First-principles data

DFT-PBEsol gives ZnSiO3 (space group R32) a lattice constant a of 4.916 Å and a lattice constant c of 12.77 Å.
revTPSS gives Nb on the Ta site (Nb_Ta) in TaVWN3 (space group P-6) (25% Nb doping) an average DOS within approximately ±0.4 eV of the Fermi level of 0.561 states/eV per atom.
DFT-PBE gives the (11-20) surface of Ca2NI (space group R-3m) (5.6 Å film) a VBM depth below vacuum of 3.16 eV.
DFT-PBE gives AuCuHgI4 (space group P222) a mean atomic volume of 37.1 A^3/atom.
DFT-r2SCAN predicts that TaPb2SiGe4 (space group P-42m) (remark: doubtful) has an average DOS within approximately ±0.4 eV of the Fermi level of 0.409 states/eV per atom.
DFT-PBE predicts that C on the N site (CN) (site 2 of 2) in β-Si3N4 (space group P63/m) (12.5% C doping) (remark: doubtful) has a total spin magnetic moment of the cell of 0.111 μB and a maximum site-projected spin moment of 0.044 μB.
WC predicts that the (11-20) surface of YCd2 (space group P6/mmm) (12.4 Å film) has an average DOS within approximately ±0.2 eV of the Fermi level of 0.978 states/eV per atom.
DFT-PBEsol gives A15 Nb3Ge (remark: doubtful) an average DOS within approximately ±0.4 eV of the Fermi level of 1.010 states/eV per atom.
DFT-PBE gives a sheet of Cr2I5Cl a net magnetic moment μ of 0.75 μB per atom.
RPBE gives a substitutional Co impurity (CoOs) in hcp Os (site fraction 1/36) (remark: doubtful: it includes the strain energy of another functional's geometry) a substitutional energy of 0.39 eV.
revPBE gives a CaHfSi2(010) slab (space group Amm2) (d_slab = 10.0 Å) (remark: doubtful: it includes the strain energy of another functional's geometry) a γ_surf of 1.35 J/m2.
DFT-PBEsol gives Ge2HfSiN4O2 (space group P1) (remark: doubtful: it includes the strain energy of another functional's geometry) a formation energy of -1.23 eV atom⁻¹.
DFT-PBEsol predicts that a ZrTiO4(100) slab (space group Pmn21) (d_slab = 5.8 Å) has an E_vac − E_CBM of 3.43 eV.
DFT-PBEsol predicts that a neutral vacancy on the Si sublattice (VSi) in α-cristobalite SiO2 (space group P41212) (24-atom simulation cell) has a total spin magnetic moment of the cell of 4 μB and a maximum site-projected spin moment of 0.727 μB.
DFT-PBEsol gives a neutral Se-on-C antisite in MgPbCSe (space group R3m) (28-atom cell) an average DOS within approximately ±0.4 eV of the Fermi level of 0.226 states/eV per atom.
DFT (LDA) gives a 2H-CuGaO2(10-10) slab (d_slab = 5.1 Å) a VBM depth below vacuum of 5.33 eV.
DFT (LDA) gives CeO2 (space group I41/amd) a lattice constant a of 4.230 Å, a lattice constant c of 11.61 Å, a theoretical density of 5.505 g/cc, a mean nearest-neighbour distance of 2.207 Å and a shortest interatomic distance of 2.207 Å. Experiment gives CeO2 (cubic, Fm-3m) a density of 7.3 g/cm³.
DFT-PBEsol gives a Cd2Zn3S5(11-20) slab (space group R3m) (d_slab = 3.9 Å) a calculated energy gap of 2.58 eV.
HSEsol predicts that a SnSi5(11-20) slab (space group P3m1) (film thickness: 6.0 Å, termination: H) has a calculated energy gap of 2.07 eV.
DFT-r2SCAN predicts that an Al5P3As2(100) slab (space group Imm2) (d_slab = 5.9 Å) (remark: doubtful: it includes the strain energy of another functional's geometry) has a γ_surf of 1.02 J/m2.
DFT-PBE gives Sn3SiGe4 (space group Cm) (under -0.5% of biaxial strain in the (11-20) plane (on the ordered crystal's own axes)) a lattice constant a of 7.342 Å, a cell length b of 4.297 Å and a lattice constant c of 14.11 Å.
DFT-PBEsol predicts that a Li2HCl(11-20) slab (space group R-3m) (d_slab = 15.0 Å) has an E_vac − E_CBM of 1.78 eV.
DFT-r2SCAN predicts that Cr substituting for W in WMo2C3 (space group P-6m2) (1 in 4) has a substitutional energy of 0.95 eV.
DFT (LDA) predicts that orthorhombic NiGe (space group Pnma) has an average DOS within approximately ±0.2 eV of the Fermi level of 0.289 states/eV per atom.